DFT results

Formula & Case & Functional & Remark & Electron barrier with polarization pointing away from the electrode minus that with it pointing toward the electrode [eV] \\
\hline
shorted metal-ferroelectric-metal structure of Pca2_1 Hf0.5Zr0.5O2(001) with W(110) as top and bottom electrodes & 8 cation planes thick, ordered alloy, bcc W strained to fit the film, single domain, polarization counted from cubic fluorite, with Ge in place of all the outermost cations at its top interface, at the top electrode & RPBE on r²SCAN+rVV10 geometries & the same calculation in r2SCAN+rVV10 missed its lab check; an interface reacted; includes any change in the interface's bonding & 1.23 \\
a shorted capacitor of polar (Pca21) Hf0.5Zr0.5O2 (001) between N-ended NbN(111) electrodes & 8 cation planes thick, ordered alloy, rock-salt NbN strained to fit the film, abrupt single-domain model, polarization counted from cubic fluorite & LDA on r²SCAN+rVV10 geometries & the same calculation in r2SCAN+rVV10 missed its lab check; an electrode reconstructed; includes any change in the interface's bonding & -1.63 \\
short-circuited TiN(111)/Hf0.5Zr0.5O2(001)/TiN(111) capacitor with a polar Pca2_1 film and Ti-terminated electrodes & 8 cation planes thick, ordered alloy, rock-salt TiN strained to fit the film, abrupt single-domain model, polarization counted from cubic fluorite, with Nb in place of all the outermost cations and 1/2 O added for each outermost cation at its top interface, at the bottom electrode & spin-polarized r²SCAN+rVV10 on geometries relaxed without spin & the same calculation in r2SCAN+rVV10 missed its lab check; includes any change in the interface's bonding & 0.61 \\
a shorted capacitor of wurtzite Al0.75Sc0.25N (0001) between V(110) electrodes & 8 cation planes thick, ordered alloy with zigzag chains of the rarer cation, bcc V strained to fit the film, single domain & PBEsol on r²SCAN+rVV10 geometries & the same calculation in r2SCAN+rVV10 missed its lab check; the electrode is strained by up to 5.3%; an interface reacted; includes any change in the interface's bonding & -0.51 \\